With DFT (PBEsol), we obtain for a (101)-oriented surface of C16 Al₂Cu (3.8 Å slab) an E_vac − E_F of 4.54 eV.
Calculations on a (112̄0)-oriented surface of FePtSi₄ [R3̄m, #166] (3.8 Å slab) with DFT (PBEsol) (remark: doubtful) yield an E_vac − E_F of 4.78 eV.
Calculations on a (112̄0) slab of AuCd (~8 Å thick, outermost Cd replaced by In) with DFT (PBEsol) yield an E_vac − E_F of 4.34 eV.
With DFT (PBE), we obtain for a (0001)-oriented surface of metallic silver (Ag) [R3̄m, #166] (21.8 Å slab) an E_vac − E_F of 4.44 eV. In the lab, Ag (phase not stated) shows a work function of 4.26 eV (relatively uncertain value, photoemission).
With DFT-LDA, we obtain for a (110)-oriented surface of CoNi₂Al₃ [P4/mmm, #123] (4.0 Å slab) an E_vac − E_F of 4.78 eV.
With DFT (r2SCAN), we obtain for the (110) surface of LuAuSn [F-43m] (11.8 Å film) an E_vac − E_F of 4.15 eV.
With DFT (PBEsol), we obtain for a (101̄0)-oriented surface of ZrMn₂ Laves phase (4.2 Å slab) an E_vac − E_F of 3.56 eV.
Calculations on the (11-20) surface of Sr2N [R-3m] (5.7 Å film) with DFT-LDA yield an E_vac − E_F of 2.48 eV.